DFT results

Si<sub>30.1</sub>Al<sub>6.6</sub>O<sub>49.3</sub>N<sub>13.9</sub> glass | DFT-r2SCAN (remark: a learned potential made the glass) | computed band gap including tail states 4.168 eV
La<sub>36.2</sub>Hf<sub>3.1</sub>O<sub>60.6</sub> glass | r²SCAN+rVV10 (remark: a learned potential made the glass) | mass density 6.48 g/cm3
Ge<sub>25.8</sub>Bi<sub>7</sub>Al<sub>2.1</sub>O<sub>65.2</sub> glass | r²SCAN+rVV10 (remark: a learned potential made the glass) | Cahill-Pohl lower limit to the thermal conductivity at room temperature 0.64 W/mK | high-temperature amorphous limit of thermal conductivity (Cahill–Pohl) 0.67 W/mK | longitudinal elastic wave speed 3.50 km s⁻¹ | transverse sound velocity v<sub>t</sub> 2.00 km s⁻¹
In<sub>16.7</sub>Hf<sub>8.3</sub>Sn<sub>5.6</sub>W<sub>4.2</sub>O<sub>65.3</sub> glass | DFT-r2SCAN (remark: a learned potential made the glass) | static relative permittivity 17.565